DFT-r2SCAN gives Ag5Cu (P-3m1) a mean atomic volume of 16.4 Å³ per atom.